Computed values

| Crystal | System | Theory | Remark | Result |
|---|---|---|---|---|
| gas-phase dissociation Mo(CO)(CNMe)⁺ → Mo(CO) + CNMe⁺ | CNMe: methyl isocyanide | ωB97M-V//ωB97X-D3(BJ) | not checked against measurements | D(0 K) 7.61 eV |
| a-In–Ga–Zn–O with cation ratio In:Ga:Zn = 1:1:2 | O atom (bonded to 1 In and 2 Zn at 1.83 to 2.04 Å), defect-free, quenched sample 6 | r2SCAN meta-GGA | such values missed their lab check; a learned potential made the glass | nuclear quadrupole coupling constant C_Q of ¹⁷O 4.94 MHz; asymmetry parameter η of the electric field gradient tensor 0.51 |
| amorphous InGaZnO4 of low density (5.24 g/cm³) | O atom (bonded to 1 In and 3 Zn at 1.96 to 2.14 Å), defect-free, quenched sample 4 | LAK on r2SCAN geometries | such values missed their lab check; a learned potential made the glass | nuclear quadrupole coupling constant C_Q of ¹⁷O 2.07 MHz |
| Si in place of one Ni atom 0.5 Å below the Ni/Si-terminated NiSi(111) surface | axes b < a < c | RPBE on rescaled rev-vdW-DF2 geometries | the same calculation in rev-vdW-DF2 missed its lab check on pure metals; a host atom moved far off its site | substitution energy ΔE_sub (Si source: solid Si, Ni sink: bulk ferromagnetic Ni) 0.86 eV; ΔE_seg (this site minus the equivalent site at 4.0 Å depth) -1.41 eV |